r2SCAN run on RhPt3Cu2 [P4/mmm] finished: Curie transition temperature = 299 K
r²SCAN + SOC run on LaYMn4Ge4 [P4/mmm] finished: orbital magnetic moment of manganese with spins along c = 0.010 Bohr magnetons, Mn orbital magnetic moment (spin quantization axis along a) = 0.012 Bohr magnetons
r²SCAN with HSE06 band edges run on A-type lanthanum oxide, substitutional Ca on the La site, growth conditions most conducive to defect formation (remark: further charges may be stable) finished: E_form at the VBM (q = +1) = 0.36 eV
r²SCAN+U+rVV10 run on Cu2NiBr8 [P-1] finished: hole mass m_h at 12 degrees from [1−11] = 1.3 m0, hole mass m_h at 24 degrees from [11−1] = 8.1 m0, hole mass m_h at 8 degrees from [011] = 15 m0